Ag2InAlSe2S2 (space group C2) / r²SCAN / modulus of rigidity: 15 GPa / Young's modulus of elasticity: 42 GPa
tetragonal GaAg2BS4 (space group I-4, tetragonal) / r2SCAN+rVV10 / modulus of rigidity: 17 GPa / Young's modulus of elasticity: 48 GPa
orthorhombic Sc2SeS2 (space group Immm, orthorhombic) / r²SCAN / modulus of rigidity: 38 GPa / Young's modulus of elasticity: 94 GPa
monoclinic MgTeO4 (space group P2_1/c, monoclinic) / r2SCAN+rVV10 / modulus of rigidity: 98 GPa / Young's modulus of elasticity: 242 GPa
NdFeO3 (space group Pnma) / r2SCAN+U / modulus of rigidity: 86 GPa / Young's modulus of elasticity: 222 GPa
monoclinic bismuth magnesium titanate (space group P2_1/c, monoclinic) / r²SCAN / modulus of rigidity: 77 GPa / Young's modulus of elasticity: 199 GPa
rhombohedral Ta2BC (space group R-3m, rhombohedral) / r²SCAN / modulus of rigidity: 208 GPa / Young's modulus of elasticity: 507 GPa
SrIr2In2 (space group I4/mmm) / r2SCAN+rVV10 / modulus of rigidity: 35 GPa / Young's modulus of elasticity: 94 GPa